First-principles data

## a 3-layer stack of α-In2Se3 (fourfold side down) in AbBcA CaAbC BcCaB stacking, sites lettered from the bottom, anions in capitals
rev-vdW-DF2 with spin-orbit coupling results
remark: not checked against measurements; rough, as the gap is nearly or fully closed
VBM vs. upper vacuum level (at 0.30 of Γ→M): -6.458 eV
layer-projected weight of the valence band maximum (VBM) on layer 1 from the bottom: 0.00 %
layer-projected weight of the valence band maximum (VBM) on layer 2 from the bottom: 0.00 %
layer-projected weight of the valence band maximum (VBM) on layer 3 from the bottom: 100 %
energy of the conduction band bottom at 0.15 of the Γ-to-K line with the top-side vacuum level set to zero: -6.518 eV
layer-projected weight of the conduction band minimum (CBM) on layer 1 from the bottom: 23 %